GGA-PBEsol predicts that Co at the (11-21)[1-100] symmetric tilt grain boundary in hcp Ru (sitting substitutionally on Ru positions, solute excess counted as 4.77 solute atoms per nm²) (remark: the functionals differ on the solute's moment) has a magnetic moment of the Co solute of 0.74 Bohr magnetons. r²SCAN predicts that Co substituting for Ru at the Σ3 (111)[1-10] symmetric tilt grain boundary in CsCl-type RuAl (1.62 solute atoms/nm²) (remark: the functionals differ on the solute's moment) has a magnetic moment of the Co solute of 1.13 Bohr magnetons.